formula, symmetry, functional, result
orthorhombic Pb₄Sn₄Se₂TeS₅, Immm, DFT (PBEsol), modulus of rigidity (Hill average) 30.52 GPa; VRH Young's modulus 77.67 GPa; ω_max(Γ) of the simulation cell 223.0 cm^-1; Poisson's ratio (Voigt–Reuss–Hill average) 0.272; vL (polycrystal) 3.762 km s⁻¹; transverse sound velocity vt of the polycrystalline aggregate 2.104 km s⁻¹
MgCd4Se5, Cm, PET-OMat-S+D3(BJ) (machine-learned potential), modulus of rigidity (Hill average) 14.37 GPa; VRH Young's modulus 39.32 GPa; Poisson's ratio (Voigt–Reuss–Hill average) 0.368; vL (polycrystal) 3.662 km s⁻¹; transverse sound velocity vt of the polycrystalline aggregate 1.672 km s⁻¹; θD^el 184.6 K